With scalar-relativistic r2SCAN, we obtain for the beryllium–palladium neutral-atom pair in isolation (lowest electronic state found, head-on collision, by centre-of-mass energy) (remark: not checked against measurements) a closest-approach distance at 1 eV of 1.394 angstrom, a closest-approach distance at 3 eV of 1.320 angstrom, a closest-approach distance at 10 eV of 1.171 angstrom, a closest-approach distance at 30 eV of 0.987 angstrom, a closest-approach distance at 100 eV of 0.762 angstrom and a closest-approach distance at 300 eV of 0.549 angstrom. With scalar-relativistic LDA, we obtain for the barium–bismuth neutral-atom pair in isolation (lowest electronic state found, head-on collision, by centre-of-mass energy) (remark: not checked against measurements) a closest-approach distance at 300 eV of 1.065 angstrom, a closest-approach distance at 1000 eV of 0.795 angstrom and a closest-approach distance at 3000 eV of 0.583 angstrom. Calculations on the tin–thallium neutral-atom pair in isolation (lowest electronic state found, head-on collision, by centre-of-mass energy) with scalar-relativistic CCSD(T) (remark: not checked against measurements) yield a closest-approach distance at 300 eV of 1.035 angstrom. With scalar-relativistic Hartree-Fock, we obtain for the indium–iodine neutral-atom pair in isolation (lowest electronic state found, head-on collision, by centre-of-mass energy) (remark: not checked against measurements) a closest-approach distance at 1 eV of 2.131 angstrom, a closest-approach distance at 3 eV of 2.030 angstrom, a closest-approach distance at 10 eV of 1.824 angstrom, a closest-approach distance at 30 eV of 1.565 angstrom, a closest-approach distance at 100 eV of 1.260 angstrom and a closest-approach distance at 300 eV of 1.006 angstrom. With scalar-relativistic MP2, we obtain for the yttrium–iridium neutral-atom pair in isolation (lowest electronic state found, head-on collision, by centre-of-mass energy) (remark: not checked against measurements; lacks spin-orbit coupling, which matters here; far from CCSD(T), as second order isn't enough) a closest-approach distance at 1 eV of 1.650 angstrom, a closest-approach distance at 3 eV of 1.616 angstrom and a closest-approach distance at 10 eV of 1.525 angstrom. Calculations on the fluorine–argon neutral-atom pair in isolation (lowest electronic state found, head-on collision, by centre-of-mass energy) with scalar-relativistic Hartree-Fock (remark: not checked against measurements) yield a closest-approach distance at 1000 eV of 0.3598 angstrom and a closest-approach distance at 3000 eV of 0.2204 angstrom. With scalar-relativistic ωB97M-V, we obtain for the helium–cadmium neutral-atom pair in isolation (lowest electronic state found, head-on collision, by centre-of-mass energy) (remark: not checked against measurements) a closest-approach distance at 1 eV of 1.941 angstrom, a closest-approach distance at 3 eV of 1.554 angstrom, a closest-approach distance at 10 eV of 1.200 angstrom, a closest-approach distance at 30 eV of 0.925 angstrom, a closest-approach distance at 100 eV of 0.649 angstrom and a closest-approach distance at 300 eV of 0.4485 angstrom. Calculations on the germanium–xenon neutral-atom pair in isolation (lowest electronic state found, head-on collision, by centre-of-mass energy) with scalar-relativistic PBE0 (remark: not checked against measurements) yield a closest-approach distance at 1 eV of 2.351 angstrom, a closest-approach distance at 3 eV of 2.109 angstrom, a closest-approach distance at 10 eV of 1.802 angstrom, a closest-approach distance at 30 eV of 1.503 angstrom, a closest-approach distance at 100 eV of 1.174 angstrom and a closest-approach distance at 300 eV of 0.911 angstrom. With scalar-relativistic PBE0, we obtain for the neon–cesium neutral-atom pair in isolation (lowest electronic state found, head-on collision, by centre-of-mass energy) (remark: not checked against measurements) a closest-approach distance at 1000 eV of 0.510 angstrom. With scalar-relativistic LDA, we obtain for the fluorine–cobalt neutral-atom pair in isolation (lowest electronic state found, head-on collision, by centre-of-mass energy) (remark: not checked against measurements) a closest-approach distance at 1 eV of 1.240 angstrom, a closest-approach distance at 3 eV of 1.203 angstrom, a closest-approach distance at 10 eV of 1.111 angstrom, a closest-approach distance at 30 eV of 0.968 angstrom, a closest-approach distance at 100 eV of 0.756 angstrom and a closest-approach distance at 300 eV of 0.565 angstrom. Calculations on the rubidium–molybdenum neutral-atom pair in isolation (lowest electronic state found, head-on collision, by centre-of-mass energy) with scalar-relativistic ωB97M-V (remark: not checked against measurements) yield a closest-approach distance at 1000 eV of 0.646 angstrom and a closest-approach distance at 3000 eV of 0.4633 angstrom. With scalar-relativistic ωB97M-V, we obtain for the bromine–cesium neutral-atom pair in isolation (lowest electronic state found, head-on collision, by centre-of-mass energy) (remark: not checked against measurements) a closest-approach distance at 1 eV of 2.173 angstrom, a closest-approach distance at 3 eV of 2.080 angstrom, a closest-approach distance at 10 eV of 1.870 angstrom, a closest-approach distance at 30 eV of 1.583 angstrom, a closest-approach distance at 100 eV of 1.246 angstrom and a closest-approach distance at 300 eV of 0.950 angstrom. Calculations on the hydrogen–palladium neutral-atom pair in isolation (lowest electronic state found, head-on collision, by centre-of-mass energy) with scalar-relativistic PBE0 (remark: not checked against measurements) yield a closest-approach distance at 1 eV of 1.086 angstrom, a closest-approach distance at 3 eV of 1.014 angstrom, a closest-approach distance at 10 eV of 0.872 angstrom, a closest-approach distance at 30 eV of 0.701 angstrom, a closest-approach distance at 100 eV of 0.508 angstrom and a closest-approach distance at 300 eV of 0.3446 angstrom. With scalar-relativistic Hartree-Fock, we obtain for the hydrogen–bismuth neutral-atom pair in isolation (lowest electronic state found, head-on collision, by centre-of-mass energy) (remark: not checked against measurements; lacks spin-orbit coupling, which matters here) a closest-approach distance at 1 eV of 1.347 angstrom, a closest-approach distance at 3 eV of 1.241 angstrom, a closest-approach distance at 10 eV of 1.050 angstrom, a closest-approach distance at 30 eV of 0.826 angstrom and a closest-approach distance at 100 eV of 0.577 angstrom. With scalar-relativistic CCSD(T), we obtain for the lithium–palladium neutral-atom pair in isolation (lowest electronic state found, head-on collision, by centre-of-mass energy) (remark: not checked against measurements) a closest-approach distance at 1000 eV of 0.3231 angstrom and a closest-approach distance at 3000 eV of 0.1903 angstrom. Calculations on the technetium–tellurium neutral-atom pair in isolation (lowest electronic state found, head-on collision, by centre-of-mass energy) with scalar-relativistic ωB97M-V (remark: not checked against measurements) yield a closest-approach distance at 1000 eV of 0.709 angstrom and a closest-approach distance at 3000 eV of 0.510 angstrom. Calculations on the cadmium–rhenium neutral-atom pair in isolation (lowest electronic state found, head-on collision, by centre-of-mass energy) with scalar-relativistic CCSD(T) (remark: not checked against measurements; lacks spin-orbit coupling, which matters here; less sure, as one determinant describes the pair poorly) yield a closest-approach distance at 1 eV of 2.434 angstrom. With scalar-relativistic PBE0, we obtain for an isolated pair of neutral Cl and Ag atoms (lowest electronic state found, head-on collision, by centre-of-mass energy) (remark: not checked against measurements) a closest-approach distance at 1 eV of 1.732 angstrom, a closest-approach distance at 3 eV of 1.658 angstrom, a closest-approach distance at 10 eV of 1.499 angstrom, a closest-approach distance at 30 eV of 1.286 angstrom, a closest-approach distance at 100 eV of 1.021 angstrom and a closest-approach distance at 300 eV of 0.799 angstrom. With scalar-relativistic MP2, we obtain for an isolated pair of neutral Ga and Rb atoms (lowest electronic state found, head-on collision, by centre-of-mass energy) (remark: not checked against measurements) a closest-approach distance at 1 eV of 2.362 angstrom, a closest-approach distance at 3 eV of 2.076 angstrom, a closest-approach distance at 10 eV of 1.710 angstrom, a closest-approach distance at 30 eV of 1.391 angstrom, a closest-approach distance at 100 eV of 1.073 angstrom and a closest-approach distance at 300 eV of 0.823 angstrom. With scalar-relativistic Hartree-Fock, we obtain for the bromine–tantalum neutral-atom pair in isolation (lowest electronic state found, head-on collision, by centre-of-mass energy) (remark: not checked against measurements) a closest-approach distance at 300 eV of 0.919 angstrom, a closest-approach distance at 1000 eV of 0.677 angstrom and a closest-approach distance at 3000 eV of 0.501 angstrom. Calculations on an isolated pair of neutral Cr and Ta atoms (lowest electronic state found, head-on collision, by centre-of-mass energy) with scalar-relativistic MP2 (remark: not checked against measurements; lacks spin-orbit coupling, which matters here) yield a closest-approach distance at 100 eV of 1.022 angstrom. Calculations on an isolated pair of neutral Mn atoms (lowest electronic state found, head-on collision, by centre-of-mass energy) with scalar-relativistic PBE0 (remark: not checked against measurements) yield a closest-approach distance at 1000 eV of 0.510 angstrom and a closest-approach distance at 3000 eV of 0.350 angstrom. With scalar-relativistic Hartree-Fock, we obtain for an isolated pair of neutral C and Sn atoms (lowest electronic state found, head-on collision, by centre-of-mass energy) (remark: not checked against measurements) a closest-approach distance at 1 eV of 1.651 angstrom, a closest-approach distance at 3 eV of 1.563 angstrom, a closest-approach distance at 10 eV of 1.377 angstrom, a closest-approach distance at 30 eV of 1.132 angstrom, a closest-approach distance at 100 eV of 0.856 angstrom and a closest-approach distance at 300 eV of 0.636 angstrom. Calculations on the nitrogen–vanadium neutral-atom pair in isolation (lowest electronic state found, head-on collision, by centre-of-mass energy) with scalar-relativistic CCSD(T) (remark: not checked against measurements) yield a closest-approach distance at 1000 eV of 0.3473 angstrom and a closest-approach distance at 3000 eV of 0.2142 angstrom. With scalar-relativistic Hartree-Fock, we obtain for an isolated pair of neutral Sb and Ba atoms (lowest electronic state found, head-on collision, by centre-of-mass energy) (remark: not checked against measurements) a closest-approach distance at 3000 eV of 0.537 angstrom. Calculations on the beryllium–bismuth neutral-atom pair in isolation (lowest electronic state found, head-on collision, by centre-of-mass energy) with scalar-relativistic r2SCAN (remark: not checked against measurements; lacks spin-orbit coupling, which matters here) yield a closest-approach distance at 1 eV of 1.813 angstrom, a closest-approach distance at 3 eV of 1.669 angstrom, a closest-approach distance at 10 eV of 1.430 angstrom, a closest-approach distance at 30 eV of 1.148 angstrom and a closest-approach distance at 100 eV of 0.857 angstrom. Calculations on an isolated pair of neutral K and Mo atoms (lowest electronic state found, head-on collision, by centre-of-mass energy) with scalar-relativistic ωB97M-V (remark: not checked against measurements) yield a closest-approach distance at 1 eV of 2.258 angstrom, a closest-approach distance at 3 eV of 1.989 angstrom, a closest-approach distance at 10 eV of 1.643 angstrom, a closest-approach distance at 30 eV of 1.358 angstrom, a closest-approach distance at 100 eV of 1.053 angstrom and a closest-approach distance at 300 eV of 0.810 angstrom. Calculations on the aluminum–bromine neutral-atom pair in isolation (lowest electronic state found, head-on collision, by centre-of-mass energy) with scalar-relativistic r2SCAN (remark: not checked against measurements) yield a closest-approach distance at 1 eV of 1.672 angstrom, a closest-approach distance at 3 eV of 1.610 angstrom, a closest-approach distance at 10 eV of 1.466 angstrom, a closest-approach distance at 30 eV of 1.254 angstrom, a closest-approach distance at 100 eV of 0.955 angstrom and a closest-approach distance at 300 eV of 0.710 angstrom. With scalar-relativistic ωB97M-V, we obtain for a system of two uncharged Ga atoms in free space (lowest electronic state found, head-on collision, by centre-of-mass energy) (remark: not checked against measurements) a closest-approach distance at 1000 eV of 0.569 angstrom and a closest-approach distance at 3000 eV of 0.3963 angstrom. With scalar-relativistic ωB97M-V, we obtain for the technetium–lutetium neutral-atom pair in isolation (lowest electronic state found, head-on collision, by centre-of-mass energy) (remark: not checked against measurements) a closest-approach distance at 1000 eV of 0.702 angstrom and a closest-approach distance at 3000 eV of 0.520 angstrom. With scalar-relativistic r2SCAN, we obtain for an isolated pair of neutral H and Nb atoms (lowest electronic state found, head-on collision, by centre-of-mass energy) (remark: not checked against measurements) a closest-approach distance at 1 eV of 1.208 angstrom, a closest-approach distance at 3 eV of 1.122 angstrom, a closest-approach distance at 10 eV of 0.949 angstrom, a closest-approach distance at 30 eV of 0.743 angstrom, a closest-approach distance at 100 eV of 0.519 angstrom and a closest-approach distance at 300 eV of 0.3342 angstrom. Calculations on an isolated pair of neutral Ar and Pd atoms (lowest electronic state found, head-on collision, by centre-of-mass energy) with scalar-relativistic r2SCAN (remark: not checked against measurements) yield a closest-approach distance at 1 eV of 1.943 angstrom, a closest-approach distance at 3 eV of 1.773 angstrom, a closest-approach distance at 10 eV of 1.543 angstrom, a closest-approach distance at 30 eV of 1.302 angstrom, a closest-approach distance at 100 eV of 1.027 angstrom and a closest-approach distance at 300 eV of 0.803 angstrom.